Simulation summary

HSE06+rVV10 on r2SCAN+rVV10 geometries gives lone niobium adatom on suspended monolayer 1H-WS2 with one W vacancy and its entire first S coordination shell of six atoms also vacant (remark: not checked against measurements; the empty opening is metastable; leaving the opening costs more) a through-plane migration barrier across the sheet from the landing site of 0.22 eV.
PBEsol on rescaled r2SCAN geometries predicts that one oxygen atom introduced into the amorphous TiB2 structure (mean over cells, equilibrium with ideal triplet O2 gas at half occupancy of the most stable site) (remark: not checked against measurements; the glass itself settled at a site, which makes this unsure; a most stable site has a host atom moved to another place, and a lower one may have been missed; a learned potential made the glass) has a gas pressure at 25 °C as log₁₀(p/bar) of -114.2, a gas pressure at 100 °C as log₁₀(p/bar) of -89.3 and a gas pressure at 400 °C as log₁₀(p/bar) of -45.2.
r2SCAN+rVV10 predicts that a C atom (bonded to 3 H and C; one of 2 alike) of intact adsorbed AlMe2(OiPr) on F-terminated amorphous Al2O3 (7.2 F nm⁻²) (adsorption density 0.90 nm⁻²) (remark: one small patch, and a learned potential made the glass; the surface is metastable, as it has a lower form; a bond of the surface opens) has a bonded C–H distance of 1.09 Å, a d(C–C) of 1.51 Å and a vertical distance above the highest heavy atom of the adsorbate-free surface of 1.3 Å.
r2SCAN+rVV10+SOC gives 2% biaxially compressed free-standing ML 2H-WS2 containing one C_S defect (remark: such values missed their lab check) a (0/-) defect level above the top of the valence band of 0.91 eV, a (0/-) defect level below the bottom of the conduction band of 0.85 eV, a CTL (0/-1) w.r.t. vacuum of -4.74 eV, a (-/2-) defect level above the top of the valence band of 2.41 eV, a (-/2-) defect level below the bottom of the conduction band of -0.65 eV and a CTL (-1/-2) w.r.t. vacuum of -3.24 eV.
ωB97X-D3(BJ) gives the gas-phase silylation MoH2(EtCp)2 + SiH4 → MoH(EtCp)2(SiH3) + H2 an activation entropy at 298 K and 1 bar relative to the separated reactants on the singlet surface of -164.8 J/(mol K) and a ΔZPVE from the separated reactants to the singlet TS of 0.0 kJ/mol.
r2SCAN predicts that an O vacancy near the interface of amorphous Al2O3 on ZnO(11-20) (5.3 Å into the amorphous Al2O3 from interface 2, at a site bonded to 3 Al) (remark: one site in one model; shallow levels aren't counted; a nearby site is lower; a lower state of another sort isn't counted; a lower structure may be missing) has a stable charge from the valence band maximum to the conduction band minimum of ZnO of 2 e.
HSE06 ΔSCF on r2SCAN+rVV10 geometries gives a C atom (bonded to H and 2 C, and to Ga of the surface) of intact adsorbed Pt(MeCp)Me3 on bare GaAs (110) substrate (adsorption density 0.74 nm⁻²) (remark: not checked against measurements; partly dissociated, with a bond stretched by over 18%) a core-level C 1s binding-energy shift (relative to C bonded to H, 2 C and Pt in gaseous Pt(MeCp)Me3, 1.41, 1.43 and 2.33 Å from its heavy neighbours) of -1.32 eV.
HSE06-D3(BJ)//r2SCAN+rVV10 predicts that the etch reaction AgCl(s) + H(Me2amd)(g) → Ag(Me2amd)(g) + HCl(g) (Me2amd = N,N'-dimethylacetamidinate) of bulk AgCl (space group Fm-3m) (remark: only r2SCAN+rVV10 has a lab check's verdict) has an overall reaction energy per atom removed of 3.58 eV.